DFT results

Within RPBE on rescaled r2SCAN geometries, an additional Ar atom in a-Ti$_{35}$Si$_{22}$N$_{43}$ (in one cell, at the highest saddle of the easiest endless path, with nearby atoms Ti 2.49, N 2.51, Ti 2.52, N 2.56, Si 2.56, Si 2.63, N 2.68, N 2.68, N 2.78, Ti 3.00 Å away, without zero-point energy) (remark: not checked against measurements; a most stable site has a host atom moved to another place, and a lower one may have been missed; for H in metallic glasses such barriers are mostly above the measured ones; a learned potential made the glass) is found to have a diffusion activation energy E$_D$ of 4.16 eV.
an additional O atom in a-Ni$_{50}$Ta$_{50}$ (averaged over cells, excluding ZPE) was studied in RPBE on rescaled r2SCAN geometries (remark: not checked against measurements; the glass itself settled at a site, which makes this unsure; a most stable site has a host atom moved to another place, and a lower one may have been missed; for H in metallic glasses such barriers are mostly above the measured ones; a learned potential made the glass), where its diffusion activation energy E$_D$ equals 1.89 eV.